Computed values

* rhombohedral Ag3CrGe12Te16 [R3m], (10-11)-oriented surface: DFT-r2SCAN surface energy per unit area 0.34 J/m^2
* triclinic As32BGaMg15Si15 [P1], (1 0 -1)-oriented surface: DFT-r2SCAN surface energy per unit area 0.70 J/m^2
* Sr3IrO6 [P21/c], (011) surface: DFT-r2SCAN surface energy per unit area 1.08 J/m^2
* tetragonal AgAlS4Zn2 [I-42m], (1 1 0)-oriented surface: DFT-r2SCAN surface energy per unit area 0.55 J/m^2
* tetragonal ordered Mg0.2Hg0.8S [I-4m2], (1 0 0)-oriented surface: r²SCAN+rVV10 surface energy per unit area 0.44 J/m^2
* monoclinic BaMn3O14P4 [P2_1/c], (1 0 1)-oriented surface: r²SCAN+U surface energy per unit area 0.78 J/m^2
* orthorhombic ordered HfGe0.5Si1.5 [Amm2], (1 0 0)-oriented surface: DFT-r2SCAN surface energy per unit area 1.44 J/m^2
* rhombohedral MgGeO3 (magnesium metagermanate) [R3c], (10-14)-oriented surface: DFT-r2SCAN (remark: may be polar) surface energy per unit area 1.58 J/m^2
* orthorhombic BaCuTe3Y [Cmcm], (1 3 0)-oriented surface: DFT-r2SCAN surface energy per unit area 0.35 J/m^2
* Ta5WCrC5 [Cmmm], (100) surface: DFT-r2SCAN surface energy per unit area 1.91 J/m^2
* hexagonal WB3 (tungsten triboride) [P6_3/mmc], (20-23)-oriented surface: DFT-r2SCAN surface energy per unit area 3.17 J/m^2
* tetragonal Mo2RuTi2 [I4/mmm], (1 1 0)-oriented surface: DFT-r2SCAN surface energy per unit area 2.72 J/m^2
* tetragonal Ba4InO12Ta2Tl [P4/m], (1 0 0)-oriented surface: DFT-r2SCAN surface energy per unit area 1.22 J/m^2
* tetragonal Hg5In2Te8 [I-4m2], (1 1 1)-oriented surface: r²SCAN+rVV10 (remark: perhaps lowered by a distortion) surface energy per unit area 0.38 J/m^2
* tetragonal Pt2Re2Ta5 [I4/mmm], (0 0 1)-oriented surface: DFT-r2SCAN surface energy per unit area 2.11 J/m^2
* monoclinic Al11LiNa10O22 [Cm], (0 2 1)-oriented surface: DFT-r2SCAN surface energy per unit area 1.44 J/m^2
* cubic Mo3Sb [Pm-3n], (3 1 0)-oriented surface: DFT-r2SCAN surface energy per unit area 1.90 J/m^2
* tetragonal ordered GeTe0.4S1.6 [I-4], (1 0 1)-oriented surface: DFT-r2SCAN (remark: may be polar) surface energy per unit area 0.49 J/m^2
* Pb5Zr2Ti3O15 [Pmm2], (100) surface: DFT-r2SCAN surface energy per unit area 0.85 J/m^2
* orthorhombic As4TeY5 [Immm], (1 0 5)-oriented surface: r²SCAN+rVV10 surface energy per unit area 0.84 J/m^2
* orthorhombic B2FeW2 [Immm], (0 1 0)-oriented surface: DFT-r2SCAN surface energy per unit area 3.38 J/m^2
* ThGeO4 [I41/a], (110) surface: DFT-r2SCAN surface energy per unit area 1.25 J/m^2
* LiNbO3-type magnesium metastannate, (10-14)-oriented surface: DFT-r2SCAN (remark: may be polar) surface energy per unit area 2.00 J/m^2
* Tl8HfMo6O24 [C2/m], (021) surface: DFT-r2SCAN (remark: perhaps lowered by a distortion) surface energy per unit area 0.18 J/m^2